[vdW-DF-C09] Ti3Nb2Al3 (P63/mcm), +0.75% biaxial strain in the (10-10) plane: density of states within about 0.4 eV of the Fermi level = 0.872 states/eV per atom